formula & case & theory & remark & result \\
\hline
Si40C44H60 model of a-SiC:H at 42 at% H & reaction Si-CH3 + CH3OH → Si-OCH3 + CH4 of one molecule with one Si-CH3 bond, for one 1.85 Å bond chosen for a low-energy transition state, attacked Si bonded to 4 C, leaving C bonded to 3 H and 1 Si at 105°, 111° and 116° to that bond & r²SCAN on r²SCAN+rVV10 geometries & not checked against measurements; the glass is a bond-switching model & E(pre-reaction complex) − E(empty glass) − E(free molecule) 0.54 eV \\
substitutional N on an O site near the amorphous HfO2/amorphous InGaZn4O7 interface & mixed Ga/Zn coordination (1 Ga, 3 Zn), 2.9 Å inside a-InGaZn4O7 from interface 2 & HISS & one site in one model; includes a wider rearrangement of the stack; not converged with the cell's size; its depth differs with its charge; the same calculation in HSE06 missed its lab check & trap energy ET − EV for the +5/+4 transition, with respect to the a-InGaZn4O7 valence band 1.33 eV \\
(001) SnF4 surface & reaction Sn(NH2)* + 3 F* → Sn vacancy + SnF3(NH2)(g) at a top Sn atom (originally bonded to 6 F), 1.65 nm^2 surface supercell & rev-vdW-DF2//r²SCAN+rVV10 & not checked against measurements & energy cost of releasing the etch product from the surface into the gas phase 3.58 eV \\
chlorine atom adsorbed on the Al/Ru termination of RuAl(110) & chlorine coverage of 1.3 nm⁻², most stable position & rev-vdW-DF2 & this method missed its lab check on pure metals & energy of HCl(g) → adsorbed Cl + ½ H2(g), negative if exothermic -1.47 eV \\